Within r2SCAN on r2SCAN+rVV10 geometries, a surface Ir atom (bonded to 9 Ir, and to C of the adsorbate; 0.1 Å above the adsorbate-free surface's top heavy atom) beside reacted ZnEt2 (split into C2H5Zn (on Ir) and C2H5 (on Ir)) on bare Ir(111) surface (coverage 0.98 per nm²) (remark: other products may be lower) is found to have a net Bader charge of the iridium atom in the ground state of 0.07 e and a Bader charge on core-ionised Ir, counting the hole's positive charge of -0.12 e.